Simulation summary

Q: What does r2SCAN give for P_Ru at the (0001) I2 stacking fault in Ru (P63/mmc) (remark: this method missed its lab check)?
A: The Δγ per 1% of sites (dilute random solution estimate) is -30.0 mJ/m².